hexagonal MgSe2 [P6_3/mmc]; r2SCAN+rVV10; energy offset between the first and second valence bands 0.22 eV